Simulation summary

The (001) surface of In [I4/mmm] (20.2 Å film) was studied in vdW-DF-cx (remark: doubtful), where its N(E) within ~0.2 eV of E_F equals 0.441 states/eV per atom.
Within DFT-LDA, a film with its surfaces parallel to the (10-10) planes of MnPdGe (about 10 Å thick, with platinum in place of the outermost palladium) is found to have a work function φ of 5.03 eV.